| formula | space group | method | remark | total magnetic moment per atom [μB/atom] |
|---|---|---|---|---|
| MnBe4O5 | Pmn2_1 | r2SCAN+U | - | 0.00 |
| Zn2Co3Fe3 | Amm2 | DFT (r2SCAN) | - | 1.66 |
| Cd4MnFe4Al6S20 | R-3m | DFT (r2SCAN) | the magnetic order is undecided | 0.14 |
| NbNa2Se3 | P6_3/mcm | r2SCAN+rVV10 | - | 0.00 |
| Ru6Si | P2_1/m | DFT (r2SCAN) | - | 0.00 |
| ScBe2SmS5 | Amm2 | r2SCAN+rVV10 | 4f moments left out | 0.00 |
| V2CaO6 | Cmce | r2SCAN+rVV10 | - | 0.00 |
| Sc2Fe4O9 | R-3c | r2SCAN+U | - | 0.00 |